First-principles data

AuAgIn (space group F$\bar{4}$3m) by PET-OMat-S (machine-learned potential) -> lowest optical phonon frequency at Γ (imaginary shown as negative) 95.80 cm⁻¹
Ta2PtAl3 (space group P3m1) by DFT-r2SCAN -> lowest optical phonon frequency at Γ (imaginary shown as negative) -49.27 cm⁻¹